| compound | space group | functional | result |
|---|---|---|---|
| Ba2GdInTe5 | Cmc21, no. 36 | revPBE | spin moment of Gd 6.91 μB |
| CsGdCdSe3 | Cmcm | vdW-DF2 | spin moment of Gd 6.87 μB |
| GdScO3 | Pnma | RPBE | spin moment of Gd 6.80 μB |
| GdSi | Pnma | AM05 | spin moment of Gd 7.01 μB |
| perovskite GdMnO3 | - | rVV10 | spin moment of Gd 6.79 μB; spin moment of Mn 2.95 μB |
| Gd2CuO4 | I4/mmm, no. 139 | HSE06 hybrid DFT | spin moment of Gd 6.86 μB; spin moment of Cu 0.66 μB |
| CsGdZnTe3 | Cmcm | HSE06+D3 | spin moment of Gd 7.04 μB |